Simulation summary

A C atom (bonded to 3 H and C; one of 4 alike) of intact adsorbed Hf(NEtMe)4 on dried amorphous SiO2, with strained, exposed Si and 1.4 free OH per nm² (coverage 0.69 per nm²) was studied in HSE06 ΔSCF on r2SCAN+rVV10 geometries (remark: its lab check passed, but had no case like this; one small patch, and a learned potential made the glass; the surface is metastable, as it has a lower form; at best metastable, as a reacted form is lower), where its core-level C 1s binding energy (from the vacuum level of the adsorbate-free surface, calibrated to one measured line) equals 290.20 eV.